bare Si(100), with buckled dimers (p(2×2)), one impact of a neutral 50 eV Ar atom, incident at 30° from the normal, on a line that passes 0.69 Å from Si at the top and 1.27 Å from Si 1.4 Å below the top, slab at 0 K, depths below the host's highest atom, negative above it by r2SCAN molecular dynamics (remark: one trajectory, not a mean) -> depth of the projectile (at 0.8 fs) -2.94 Å, depth of the projectile (at 5 fs) -2.38 Å, depth of the projectile (at 9.2 fs) -1.82 Å, depth of the projectile (at 13.5 fs) -1.25 Å, depth of the projectile (at 18.1 fs) -0.70 Å, depth of the projectile (at 19.1 fs) -0.58 Å